Calculated properties

Calculations on BaCu(AsO4)F in #19 (temperature: 100) with r2SCAN+U yield a four-phonon contribution to the total scattering rate of heat-carrying phonons at 100 K (BTE, r2SCAN+U) of 5.8 % and a MFP above which phonons contribute half of κ_L at 100 K from the Boltzmann transport equation with r²SCAN+U of 77.5 nm.